Computed values

ωB97X-D3(BJ) run on the transition state of the gas-phase protolysis MoCp2Cl2 + HI → MoCp2ClI + HCl, singlet path (remark: spin-contaminated) finished: breaking molybdenum–chlorine bond distance = 4.54 Å, order of the breaking molybdenum-chlorine bond from Mayer analysis = 0.03, breaking hydrogen–iodine bond distance = 2.35 Å, order of the breaking hydrogen-iodine bond from Mayer analysis = 0.18, distance between the Mo and I atoms of the bond being made = 4.30 Å, Mayer bond order of the forming Mo-I bond = 0.07